Calculated properties

Task: estimate the LAK on r²SCAN geometries result for a Zn atom (with a share of the trapped electrons; neighbours O at 1.93, 1.97 and 2.09 Å; nearest metal Ga at 2.51 Å; 1.72 Å from the defect) at an O vacancy (charge 0; the missing O was bonded to 1 In, 1 Ga and 1 Zn; nearest metals Ga at 1.5 Å, Zn at 1.7 Å, In at 2.3 Å, Zn at 3.0 Å and Zn at 3.2 Å) in a-InGaZnO4 at a low density of 5.24 g/cm³ (remark: such values missed their lab check; a learned potential made the glass; the structure isn't a minimum in HSE06).
Answer: ⁶⁷Zn quadrupolar coupling constant C_Q -15.3 MHz and electric field gradient asymmetry parameter 0.65